[r²SCAN + Boltzmann transport with a constant mean free path] Nb4B3C2 [Cmcm], r2SCAN structure, axes c < a < b (remark: not checked against measurements): [ρ(B) − ρ(0)]/ρ(0) (orbital, B ⊥ J, mean of three axes, Bλ = 100 T nm) = 4.4 %, [ρ(B) − ρ(0)]/ρ(0) (orbital, B ⊥ J, mean of three axes, Bλ = 1000 T nm) = 88 %, longitudinal orbital magnetoresistance Δρ/ρ at Bℓ = 100 T nm, averaged over three axes = 2.2 %, longitudinal orbital magnetoresistance Δρ/ρ at Bℓ = 1000 T nm, averaged over three axes = 22 %